Calculated properties

| crystal | method | remark | result |
|---|---|---|---|
| a-Si0.66B0.27Ba0.07O1.328N0.311 | r2SCAN+rVV10 | a learned potential made the glass | Born effective charge averaged over B atoms 2.06 e; Born effective charge averaged over Ba atoms 2.56 e; Born effective charge averaged over N atoms -1.95 e; Born effective charge averaged over O atoms -1.70 e; Born effective charge averaged over Si atoms 3.21 e |
| amorphous Ga37Zn29Sn21Al13 oxide | r2SCAN+rVV10 | a learned potential made the glass | Born effective charge averaged over Al atoms 2.81 e; Born effective charge averaged over Ga atoms 2.96 e; Born effective charge averaged over O atoms -1.99 e; Born effective charge averaged over Sn atoms 3.90 e; Born effective charge averaged over Zn atoms 2.11 e |
| amorphous 57Ta2O5·43La2O3 | r2SCAN+rVV10 | a learned potential made the glass | Born effective charge averaged over La atoms 4.35 e; Born effective charge averaged over O atoms -2.44 e; Born effective charge averaged over Ta atoms 5.57 e |
| a-Sb40Se38S22 | r2SCAN+rVV10 | a learned potential made the glass | Born effective charge averaged over S atoms -2.27 e; Born effective charge averaged over Sb atoms 3.27 e; Born effective charge averaged over Se atoms -2.10 e |
| amorphous 53.7In2O3·26ZnO·8.9Ga2O3·11.4SnO2 | r2SCAN+rVV10 | a learned potential made the glass | Born effective charge averaged over Ga atoms 2.93 e; Born effective charge averaged over In atoms 3.25 e; Born effective charge averaged over O atoms -2.13 e; Born effective charge averaged over Sn atoms 3.95 e; Born effective charge averaged over Zn atoms 2.17 e |
| amorphous As35Ge15Se50 | r2SCAN+rVV10 | a learned potential made the glass | Born effective charge averaged over As atoms 0.83 e; Born effective charge averaged over Ge atoms 2.35 e; Born effective charge averaged over Se atoms -1.30 e |
| amorphous 59.1HfO2·27.3ZrO2·8.5Ta2O5·5.1Al2O3 | r2SCAN+rVV10 | a learned potential made the glass | Born effective charge averaged over Al atoms 3.15 e; Born effective charge averaged over Hf atoms 5.10 e; Born effective charge averaged over O atoms -2.48 e; Born effective charge averaged over Ta atoms 5.89 e; Born effective charge averaged over Zr atoms 5.12 e |
| amorphous 66SnO2·34ZnO | r2SCAN+rVV10 | a learned potential made the glass | Born effective charge averaged over O atoms -2.07 e; Born effective charge averaged over Sn atoms 4.06 e; Born effective charge averaged over Zn atoms 2.23 e |
| amorphous 50Nb2O5·50Ta2O5 | r2SCAN+rVV10 | a learned potential made the glass | Born effective charge averaged over Nb atoms 6.25 e; Born effective charge averaged over O atoms -2.54 e; Born effective charge averaged over Ta atoms 6.43 e |
| amorphous 76.4Al2O3·6.6Ta2O5·11.3HfO2·5.7La2O3 | r2SCAN+rVV10 | a learned potential made the glass | Born effective charge averaged over Al atoms 2.84 e; Born effective charge averaged over Hf atoms 4.51 e; Born effective charge averaged over La atoms 4.03 e; Born effective charge averaged over O atoms -1.98 e; Born effective charge averaged over Ta atoms 5.17 e |
| a-Al0.5Si0.24Zr0.14Hf0.12O1.524N0.151 | r2SCAN+rVV10 | a learned potential made the glass | Born effective charge averaged over Al atoms 2.85 e; Born effective charge averaged over Hf atoms 4.48 e; Born effective charge averaged over N atoms -2.37 e; Born effective charge averaged over O atoms -1.98 e; Born effective charge averaged over Si atoms 3.30 e; Born effective charge averaged over Zr atoms 4.51 e |
| amorphous 87SiO2·13Al2O3 | r2SCAN+rVV10 | a learned potential made the glass; the cells have voids | Born effective charge averaged over Al atoms 2.64 e; Born effective charge averaged over O atoms -1.62 e; Born effective charge averaged over Si atoms 3.19 e |
| amorphous 43.9Al2O3·56.1HfO2 | r2SCAN+rVV10 | a learned potential made the glass | Born effective charge averaged over Al atoms 2.90 e; Born effective charge averaged over Hf atoms 4.71 e; Born effective charge averaged over O atoms -2.13 e |
| amorphous 65.4HfO2·23.5La2O3·11.1ZrO2 | r2SCAN+rVV10 | a learned potential made the glass | Born effective charge averaged over Hf atoms 4.82 e; Born effective charge averaged over La atoms 4.24 e; Born effective charge averaged over O atoms -2.56 e; Born effective charge averaged over Zr atoms 4.95 e |
| amorphous 49.3PbO-50.7SiO2 (mol%) | r2SCAN+rVV10 | a learned potential made the glass | Born effective charge averaged over O atoms -2.05 e; Born effective charge averaged over Pb atoms 2.86 e; Born effective charge averaged over Si atoms 3.33 e |
| a-Si0.68B0.22Mg0.1O0.442N0.898 | r2SCAN+rVV10 | a learned potential made the glass | Born effective charge averaged over B atoms 2.08 e; Born effective charge averaged over Mg atoms 2.09 e; Born effective charge averaged over N atoms -2.23 e; Born effective charge averaged over O atoms -1.91 e; Born effective charge averaged over Si atoms 3.22 e |
| amorphous 43.1Al2O3·46.2SiO2·10.8P2O5 | r2SCAN+rVV10 | a learned potential made the glass; the cells have voids | Born effective charge averaged over Al atoms 2.76 e; Born effective charge averaged over O atoms -1.66 e; Born effective charge averaged over P atoms 3.50 e; Born effective charge averaged over Si atoms 3.16 e |
| amorphous Ge47S30Te23 | r2SCAN+rVV10 | a learned potential made the glass | Born effective charge averaged over Ge atoms 2.18 e; Born effective charge averaged over S atoms -2.22 e; Born effective charge averaged over Te atoms -1.56 e |
| amorphous B51H28N21 at 2.017 g/cm³ | r2SCAN+rVV10 | a learned potential made the glass | Born effective charge averaged over B atoms 0.86 e; Born effective charge averaged over H atoms -0.06 e; Born effective charge averaged over N atoms -2.05 e |
| amorphous 51.7SnO2·33.3SiO2·14.9Ga2O3 | r2SCAN+rVV10 | a learned potential made the glass | Born effective charge averaged over Ga atoms 2.95 e; Born effective charge averaged over O atoms -1.87 e; Born effective charge averaged over Si atoms 3.34 e; Born effective charge averaged over Sn atoms 3.89 e |
| a-Ge16Si11P6Se67 | r2SCAN+rVV10 | a learned potential made the glass | Born effective charge averaged over Ge atoms 2.26 e; Born effective charge averaged over P atoms 1.18 e; Born effective charge averaged over Se atoms -1.01 e; Born effective charge averaged over Si atoms 2.27 e |
| amorphous 46.2Ta2O5·24.8Y2O3·29.1ZrO2 | r2SCAN+rVV10 | a learned potential made the glass | Born effective charge averaged over O atoms -2.46 e; Born effective charge averaged over Ta atoms 5.86 e; Born effective charge averaged over Y atoms 4.08 e; Born effective charge averaged over Zr atoms 5.20 e |
| amorphous Ge37As23Se40 | r2SCAN+rVV10 | a learned potential made the glass | Born effective charge averaged over As atoms -0.21 e; Born effective charge averaged over Ge atoms 1.99 e; Born effective charge averaged over Se atoms -1.76 e |
| a-Ge22Sb9Te45Se24 | r2SCAN+rVV10 | a learned potential made the glass | Born effective charge averaged over Ge atoms 2.41 e; Born effective charge averaged over Sb atoms 2.85 e; Born effective charge averaged over Se atoms -1.80 e; Born effective charge averaged over Te atoms -0.75 e |